Simulation summary

HSE run on ordered Sn0.25Si0.75O2 (Pmmm), on the lattice of GeSi3O8 finished: calculated E_g^dir = 6.442 eV
GAM run on KIrSe2 (P-3m1) finished: second-order elastic constant C13 = 25.61 GPa, second-order elastic constant C33 = 74.78 GPa, second-order elastic constant C44 = 23.30 GPa, VRH Poisson's ratio = 0.253, polycrystalline longitudinal sound velocity = 3.728 km s⁻¹, transverse sound velocity v_t of the polycrystalline aggregate = 2.145 km s⁻¹